When the Y$_\text{C}$ defect in carbon (Fd$\bar{3}$m, cubic) (charge state -1) is calculated with DFT-r2SCAN, the Y displacement from the ideal lattice site is 0.00 angstrom. When the Y$_\text{In}$ defect in cubic indium sesquioxide (In(C2) site, q = 0) is calculated with DFT-r2SCAN, the Y displacement from the ideal lattice site is 0.00 angstrom. We ran DFT-r2SCAN on Y on Ge's site in rutile GeO2 (P42/mnm) (charge -1) and found that its Y displacement from the ideal lattice site is 0.00 angstrom.